First-principles data

Cu (space group Fm3̄m), Mn-Cl pair (Mn on Cu's site and Cl on Cu's site), 108-site supercell, pair separation 4.99 Å, ideal site separation 5.05 Å, 1 common host neighbor by r2SCAN meta-GGA → shortest Cl-Cu distance 2.49 Å, displacement of Cl off the lattice site 0.08 Å